DFT results

When a surface Mo atom (bonded to 10 Mo, and to N of the adsorbate; 0.2 Å above the adsorbate-free surface's top heavy atom; one of 2 alike) beside intact adsorbed Ti(NMe2)4 on clean (110) surface of molybdenum (adsorption density 0.89 nm⁻²) is calculated with r²SCAN+rVV10, the shortest Mo–Mo bond length is 2.68 Å, the maximum Mo–Mo bond length is 3.20 Å and the Mo–N(ads) bond length is 2.25 Å.